First-principles data

Crystal & Space group & System & Theory & Result \\
\hline
magnesium aluminate spinel & Fd$\bar{3}$m & Re$_{Al}$ & r2SCAN & r$_{min}$(Re–O), charge state q = -1 2.15 angstrom; off-center displacement of Re (charge state -1) 0.02 angstrom; r$_{min}$(Re–O), charge state q = -2 2.21 angstrom; off-center displacement of Re (charge state -2) 0.22 angstrom \\
ferroelectric LiNbO3 & R3c & Re on Li's site & r2SCAN & r$_{min}$(Re–O), charge state q = +6 1.80 angstrom; off-center displacement of Re (charge state +6) 0.12 angstrom; r$_{min}$(Re–O), charge state q = +5 1.79 angstrom; off-center displacement of Re (charge state +5) 0.12 angstrom; r$_{min}$(Re–O), charge state q = +4 1.88 angstrom; off-center displacement of Re (charge state +4) 0.14 angstrom \\